DFT results

* ZnPd$_{2}$Pt$_{5}$ [I4/mmm], aluminum replacing platinum ($\mathrm{Al_{Pt}}$) (next to 8 Pt and 4 Zn), sublattice concentration 1/25: HSE substitution energy -2.57 eV
* IrNa$_{2}$O$_{4}$ [C2/m]: MACE-MPA-0 (machine-learned potential) volume 12.7 Å³ per atom
* two-layer pseudowollastonite (calcium metasilicate), bismuth replacing silicon ($\mathrm{Bi_{Si}}$) (site 1 of 2), sublattice concentration 1/6: AK13 theoretical widest gap near the Fermi level 2.440 eV, theoretical gap between filled and empty levels 1.693 eV
* GaZn$_{2}$ [I4/mmm], neutral antisite zinc on the gallium sublattice ($\mathrm{Zn_{Ga}}$), 27-atom supercell: HSEsol density of states within about 0.4 eV of the Fermi level 0.196 states/eV per atom
* ZnCdS$_{2}$ [Pmn2$_{1}$]: GGA-PBEsol theoretical band gap 1.42 eV
* AlGa$_{3}$P$_{2}$Sb$_{2}$ [R3m]: r²SCAN lattice constant a 4.106 Å, lattice constant c 40.38 Å, density 4.576 g/cm³, mean distance to the nearest neighbour 2.444 Å, shortest distance between two atoms 2.355 Å
* Ga$_{2}$AgAu$_{7}$Sb$_{2}$ [I4/mmm], neutral gold monovacancy ($\mathrm{V_{Au}}$) (12-fold site), 24-atom supercell, referenced to the pure elements: HSE (remark: doubtful: it includes the strain energy of another functional's geometry) defect formation energy 0.57 eV
* Al$_{5}$Cu$_{2}$, (101) slab, around 8 angstroms thick, outermost copper swapped out for platinum: AM05 density of states within about 0.2 eV of the Fermi level 0.363 states/eV per atom